DFT results

| crystal | symmetry | functional | cell volume per atom [Å^3/atom] |
|---|---|---|---|
| Rb2LiIrH6 | Fm-3m | r2SCAN+rVV10 | 13.3 |